{"compound": "gaseous Si(SiH3)Cl", "system": "name: chloro(silyl)silicon", "method": "G0W0@ωB97X-D3(BJ)//ωB97X-D3(BJ)", "binding energy of occupied level 1 (counted from the highest, with levels of like energy grouped) [eV]": 8.7, "binding energy of occupied level 2 (counted from the highest, with levels of like energy grouped) [eV]": 11.9, "binding energy of occupied level 3 (counted from the highest, with levels of like energy grouped) [eV]": 12.3, "binding energy of occupied level 4 (counted from the highest, with levels of like energy grouped) [eV]": 12.5, "binding energy of occupied level 5 (counted from the highest, with levels of like energy grouped) [eV]": 12.9, "binding energy of occupied level 6 (counted from the highest, with levels of like energy grouped) [eV]": 16.1}
{"compound": "gaseous SeOF2", "system": "name: difluorooxoselenium", "method": "G0W0@ωB97X-D3(BJ)//ωB97X-D3(BJ)", "binding energy of occupied level 1 (counted from the highest, with levels of like energy grouped) [eV]": 12.4, "binding energy of occupied level 2 (counted from the highest, with levels of like energy grouped) [eV]": 13.1, "binding energy of occupied level 3 (counted from the highest, with levels of like energy grouped) [eV]": 14.1, "binding energy of occupied level 4 (counted from the highest, with levels of like energy grouped) [eV]": 15.6, "binding energy of occupied level 5 (counted from the highest, with levels of like energy grouped) [eV]": 16.2, "binding energy of occupied level 6 (counted from the highest, with levels of like energy grouped) [eV]": 17.3}
{"compound": "gaseous ZnMe(OCH2CF3)", "system": "name: methyl(2,2,2-trifluoroethoxo)zinc", "method": "G0W0@ωB97X-D3(BJ)//ωB97X-D3(BJ)", "binding energy of occupied level 1 (counted from the highest, with levels of like energy grouped) [eV]": 10.5}
{"compound": "gaseous AuS", "system": "name: gold monosulfide", "method": "G0W0@ωB97X-D3(BJ)//ωB97X-D3(BJ)", "remark": "not checked against measurements", "binding energy of occupied level 1 (counted from the highest, with levels of like energy grouped) [eV]": 8.8, "binding energy of occupied level 2 (counted from the highest, with levels of like energy grouped) [eV]": 9.2, "binding energy of occupied level 3 (counted from the highest, with levels of like energy grouped) [eV]": 10.1, "binding energy of occupied level 4 (counted from the highest, with levels of like energy grouped) [eV]": 10.2, "binding energy of occupied level 5 (counted from the highest, with levels of like energy grouped) [eV]": 11.8, "binding energy of occupied level 6 (counted from the highest, with levels of like energy grouped) [eV]": 12.3}
{"compound": "gaseous i-C3F7OCH3", "system": "name: heptafluoroisopropyl methyl ether", "method": "G0W0@ωB97X-D3(BJ)//ωB97X-D3(BJ)", "binding energy of occupied level 1 (counted from the highest, with levels of like energy grouped) [eV]": 12.2, "binding energy of occupied level 2 (counted from the highest, with levels of like energy grouped) [eV]": 13.2, "binding energy of occupied level 3 (counted from the highest, with levels of like energy grouped) [eV]": 14.2, "binding energy of occupied level 4 (counted from the highest, with levels of like energy grouped) [eV]": 15.3, "binding energy of occupied level 5 (counted from the highest, with levels of like energy grouped) [eV]": 15.8, "binding energy of occupied level 6 (counted from the highest, with levels of like energy grouped) [eV]": 16.0}
{"compound": "gaseous WO2Me", "system": "name: methyldioxotungsten", "method": "G0W0@ωB97X-D3(BJ)//ωB97X-D3(BJ)", "remark": "not checked against measurements", "binding energy of occupied level 1 (counted from the highest, with levels of like energy grouped) [eV]": 9.1, "binding energy of occupied level 2 (counted from the highest, with levels of like energy grouped) [eV]": 11.3, "binding energy of occupied level 3 (counted from the highest, with levels of like energy grouped) [eV]": 11.5, "binding energy of occupied level 4 (counted from the highest, with levels of like energy grouped) [eV]": 12.6, "binding energy of occupied level 5 (counted from the highest, with levels of like energy grouped) [eV]": 12.9, "binding energy of occupied level 6 (counted from the highest, with levels of like energy grouped) [eV]": 13.2}
{"compound": "gaseous Te(NEtMe)2", "system": "name: bis(ethylmethylamido)tellurium", "method": "G0W0@ωB97X-D3(BJ)//ωB97X-D3(BJ)", "binding energy of occupied level 1 (counted from the highest, with levels of like energy grouped) [eV]": 7.8}
{"compound": "gaseous c-C6H12", "system": "name: cyclohexane", "method": "G0W0@ωB97X-D3(BJ)//ωB97X-D3(BJ)", "binding energy of occupied level 1 (counted from the highest, with levels of like energy grouped) [eV]": 10.9, "binding energy of occupied level 2 (counted from the highest, with levels of like energy grouped) [eV]": 11.6, "binding energy of occupied level 3 (counted from the highest, with levels of like energy grouped) [eV]": 12.3, "binding energy of occupied level 4 (counted from the highest, with levels of like energy grouped) [eV]": 12.9, "binding energy of occupied level 5 (counted from the highest, with levels of like energy grouped) [eV]": 13.3, "binding energy of occupied level 6 (counted from the highest, with levels of like energy grouped) [eV]": 15.1}